ordered Ta0.375Nb0.625Co (#8)
functional: r²SCAN
E_f: -0.09 eV atom⁻¹

ordered Tl8Al0.5Ga0.5 (#12)
functional: SOGGA
remark: doubtful: it includes the strain energy of another functional's geometry
E_f: 0.06 eV atom⁻¹

ScBi2SbTe6 (#6)
functional: r2SCAN+D3(BJ)
E_f: -0.52 eV atom⁻¹

Mg2Pb3S3Se2 (R3m)
functional: MS2
remark: doubtful: it includes the strain energy of another functional's geometry
E_f: -0.86 eV atom⁻¹

Sc4MoAl3 (#139)
functional: TM
remark: doubtful: it includes the strain energy of another functional's geometry
E_f: -0.35 eV atom⁻¹

In6Ga2PNAs6 (#1)
functional: optPBE-vdW
remark: doubtful: it includes the strain energy of another functional's geometry
E_f: -0.14 eV atom⁻¹

tetragonal YNbO4 (#88)
functional: SCAN+rVV10
remark: doubtful: it includes the strain energy of another functional's geometry
E_f: -3.60 eV atom⁻¹

Bi4S3O3 (#9)
functional: r²SCAN
remark: doubtful: it includes the strain energy of another functional's geometry
E_f: -0.76 eV atom⁻¹

Ta2SnO6 (#12)
functional: PBEsol
E_f: -2.47 eV atom⁻¹

Au3Sn4 (#12)
functional: HSE06
remark: doubtful: it includes the strain energy of another functional's geometry
E_f: -0.10 eV atom⁻¹

Sc2RuNi (#123)
functional: r²SCAN
E_f: -0.60 eV atom⁻¹

NaBGeO4 (#82)
functional: HSE06
E_f: -2.10 eV atom⁻¹

In3GaSe2S2 (#6), ultrathin sheet, 1 layer
functional: SevenNet-0+D3(BJ) (machine-learned potential)
E_f: -0.50 eV atom⁻¹

Au2Zn3 (#164)
functional: PBEsol
E_f: -0.18 eV atom⁻¹

Sc2Se3 (#11)
functional: PET-OMat-S (machine-learned potential)
E_f: -1.68 eV atom⁻¹

SrCaMg8Ge6 (#139)
functional: TPSS
remark: doubtful: it includes the strain energy of another functional's geometry
E_f: -0.40 eV atom⁻¹

KInCl3 (R3)
functional: PBEsol
E_f: -1.46 eV atom⁻¹

SrRh2SiGe (#129)
functional: r2SCAN-L
remark: doubtful: it includes the strain energy of another functional's geometry
E_f: -0.75 eV atom⁻¹

CoRhNi2Cu3 (#11)
functional: BEEF-vdW
remark: doubtful: it includes the strain energy of another functional's geometry
E_f: 0.07 eV atom⁻¹

Ta2NbCN2 (#156)
functional: r²SCAN
E_f: -1.01 eV atom⁻¹

SrYAgSe3 (#11)
functional: HSE06
remark: doubtful: it includes the strain energy of another functional's geometry
E_f: -1.72 eV atom⁻¹

Zr2RhAu6 (#12)
functional: vdW-DF2
remark: doubtful: it includes the strain energy of another functional's geometry
E_f: -0.27 eV atom⁻¹

WMoAl2N4 (#156)
functional: PBEsol
E_f: -0.80 eV atom⁻¹

YBiO3 (R3c)
functional: WC
remark: doubtful: it includes the strain energy of another functional's geometry
E_f: -2.42 eV atom⁻¹

Mg4PdAl (#97)
functional: r2SCAN+rVV10
remark: doubtful: it includes the strain energy of another functional's geometry
E_f: -0.30 eV atom⁻¹

CsHgTlCl6 (P312)
functional: HSE06
E_f: -1.07 eV atom⁻¹

ordered V3As0.75P0.25 (#202)
functional: mBEEF
remark: doubtful: it includes the strain energy of another functional's geometry
E_f: -0.57 eV atom⁻¹

rutile PbO2
functional: PBEsol
E_f: -0.91 eV atom⁻¹
experiment: formation enthalpy = -66.3 kcal/mol (298 K)

Pt7Pd2 (#162)
functional: MS-PBEl
remark: doubtful: it includes the strain energy of another functional's geometry
E_f: -0.01 eV atom⁻¹

chalcopyrite ZnSiAs2
functional: HSE06
remark: doubtful: it includes the strain energy of another functional's geometry
E_f: -0.29 eV atom⁻¹
experiment: formation enthalpy = -92.9 kJ/mol

Cs2KRbCa4Bi4 (#107)
functional: PET-OMat-S (machine-learned potential)
E_f: -0.69 eV atom⁻¹

Li2TlI2Cl (#121)
functional: r²SCAN
E_f: -1.41 eV atom⁻¹